Computed values

r2SCAN gives barium lanthanum oxide (Ba₃La₄O₉) (#146) a hole polaron level above the VBM of 1.70 eV and a self-trapping energy of the hole polaron of 0.557 eV.
r2SCAN gives titanium tin oxide (TiSn₂O₆) (#136) a hole polaron level above the VBM of 1.41 eV and a self-trapping energy of the hole polaron of 0.31 eV.
r2SCAN predicts that melilite-type Na₂ZnV₂O₇ has a hole polaron level above the VBM of 1.72 eV, a self-trapping energy of the hole polaron of 0.63 eV and an O-site self-trapped hole (STH) level above the valence band edge of 1.72 eV.
r2SCAN gives Mg₇Si₈O₂₂(O₂) (#12) a hole polaron level above the VBM of 3.41 eV and a self-trapping energy of the hole polaron of 1.767 eV.
r2SCAN gives samarium tin fluoride (SmSnF₇) (#14) a hole polaron level above the VBM of 4.50 eV, a self-trapping energy of the hole polaron of 1.99 eV and a hole polaron hopping barrier of 0.591 eV.
r2SCAN gives M'-LuTaO₄ a hole polaron level above the VBM of 1.81 eV and a self-trapping energy of the hole polaron of 0.467 eV.
r2SCAN gives CaTiTeO₆ (#149) a hole polaron level above the VBM of 1.94 eV and a self-trapping energy of the hole polaron of 0.71 eV.
r2SCAN gives Na₂TeO₄ (#60) a hole polaron level above the VBM of 2.83 eV and a self-trapping energy of the hole polaron of 1.203 eV.
r2SCAN+rVV10 predicts that CIF₃ (#64) has a hole polaron level above the VBM of 1.00 eV, a self-trapping energy of the hole polaron of 0.16 eV and a hole polaron hopping barrier of 0.105 eV.
r2SCAN predicts that NaI₃O₈ (#81) has a hole polaron level above the VBM of 2.13 eV, a self-trapping energy of the hole polaron of 0.60 eV and an O-site self-trapped hole (STH) level above the valence band edge of 2.13 eV.
r2SCAN predicts that Sc₂GeO₅ (#15) has a hole polaron level above the VBM of 2.03 eV and a self-trapping energy of the hole polaron of 0.753 eV.
r2SCAN+rVV10 gives P₄O₆ (#11) a hole polaron level above the VBM of 2.31 eV and a self-trapping energy of the hole polaron of 0.965 eV.
r2SCAN+rVV10 predicts that Ba₂OTe (#129) has a hole polaron level above the VBM of 0.75 eV and a self-trapping energy of the hole polaron of 0.08 eV.
r2SCAN gives Ba₃SiO₅ (#140) a hole polaron level above the VBM of 1.25 eV and a self-trapping energy of the hole polaron of 0.504 eV.
r2SCAN+rVV10 gives CsBF₄ (#62) a hole polaron level above the VBM of 4.84 eV and a self-trapping energy of the hole polaron of 1.854 eV.
r2SCAN predicts that CaPtO3 (Cmcm) has a hole polaron level above the VBM of 0.74 eV, a self-trapping energy of the hole polaron of 0.15 eV and an O-site self-trapped hole (STH) level above the valence band edge of 0.00 eV.
r2SCAN gives Rb₂GeTeO₆ (#146) a hole polaron level above the VBM of 2.90 eV and a self-trapping energy of the hole polaron of 1.174 eV.
r2SCAN+rVV10 gives cesium magnesium chloride (Cs₃Mg₂Cl₇) (#139) a hole polaron level above the VBM of 2.46 eV, a self-trapping energy of the hole polaron of 0.79 eV and a hole polaron hopping barrier of 0.296 eV.
r2SCAN predicts that barium lanthanum oxide (Ba₂La₂O₅) (#62) has a hole polaron level above the VBM of 1.14 eV and a self-trapping energy of the hole polaron of 0.43 eV.
r2SCAN+rVV10 gives thortveitite-type In₂Si₂O₇ a hole polaron level above the VBM of 2.26 eV and a self-trapping energy of the hole polaron of 0.896 eV.
r2SCAN predicts that PbTi2O6 (C2/m) has a hole polaron level above the VBM of 1.59 eV, a self-trapping energy of the hole polaron of 0.36 eV and an O-site self-trapped hole (STH) level above the valence band edge of 1.59 eV.
r2SCAN predicts that KNaTe (Pnma) has a hole polaron level above the VBM of 0.46 eV and a self-trapping energy of the hole polaron of 0.101 eV.
r2SCAN predicts that Bi₂GeO₅ (#36) has a hole polaron level above the VBM of 1.16 eV, a self-trapping energy of the hole polaron of 0.38 eV and an O-site self-trapped hole (STH) level above the valence band edge of 0.00 eV.
r2SCAN predicts that Na₂ZnGeO₄ (#7) has a hole polaron level above the VBM of 1.46 eV and a self-trapping energy of the hole polaron of 0.50 eV.